First-principles data

* smithsonite (zinc carbonate) (space group No. 167), S_O: r2SCAN with HSE06 band edges (remark: further charges may be stable) photoluminescence linewidth at room temperature for recombination of a conduction-band electron with the defect in charge state +1 0.65 eV
* Sr2O(CN2) (space group R-3m), O vacancy: r2SCAN with HSE06 band edges (remark: further charges may be stable) photoluminescence linewidth at room temperature for recombination of a conduction-band electron with the defect in charge state +2 0.59 eV
* IrSiS (space group No. 14), H_i: r2SCAN with HSE06 band edges (remark: further charges may be stable) emission FWHM at room temperature for hole capture in charge state -1 0.39 eV
* Ga5As3Se3 (space group No. 25), N_Se, Wyckoff position 2h (0.5, 0.35, 0.28): r2SCAN+rVV10 with HSE06 band edges (remark: further charges may be stable) photoluminescence linewidth at room temperature for recombination of a conduction-band electron with the defect in charge state 0 0.38 eV
* wurtzite ZnO (space group P63mc), Si on O's site: r2SCAN with HSE06 band edges (remark: further charges may be stable) emission FWHM at room temperature for hole capture in charge state +2 0.52 eV
* indium gallium zinc oxide (space group No. 160), W_Ga: DFT-HSE06 emission FWHM at room temperature for hole capture in charge state +2 0.70 eV
* calcium nitride fluoride (space group No. 227), S_F: r2SCAN with HSE06 band edges (remark: further charges may be stable) photoluminescence linewidth at room temperature for recombination of a conduction-band electron with the defect in charge state 0 0.48 eV
* Mg2(BO3)F (space group Pnma), Si on B's site: r2SCAN with HSE06 band edges emission FWHM at room temperature for hole capture in charge state 0 0.97 eV